[PBE0-D3(BJ)//ωB97X-D3(BJ)] CHF2CHF2(g) dissociating to CHF2(g) + CHF2(g), parent molecule: 1,1,2,2-tetrafluoroethane (remark: not checked against measurements): D_0 = 3.79 eV
[r²SCAN-D4//ωB97X-D3(BJ)] the gas-phase dissociation Pd(allyl) → Pd + allyl (remark: not checked against measurements): D_0 = 1.98 eV
[r²SCAN-D4//ωB97X-D3(BJ)] vapor-phase elimination of atomic H from CF3OCH3 to give CF3OCH2, parent molecule: methyl trifluoromethyl ether (remark: not checked against measurements): D_0 = 4.05 eV
[r²SCAN-D4//ωB97X-D3(BJ)] vapor-phase elimination of atomic F from CoHF to give CoH (remark: not checked against measurements): D_0 = 4.93 eV